{"compound": "hexagonal lanthanum oxide", "system": "nickel dopant on a lanthanum site (NiLa), spin magnetic moments of 4 and 3 μB in charge states +1 and 0, respectively", "method": "DFT-HSE06", "remark": "the same atoms are lower as another defect; such energies were too low in their lab check", "vertical photoluminescence energy for electron capture at charge +1 [eV]": 3.38}